Cd5HgS6 (P3m1, #156), +1.12% shear, axes [0001] and [11-20] | GLLB-SC | hole mass (harmonic mean over directions): 0.417 m_e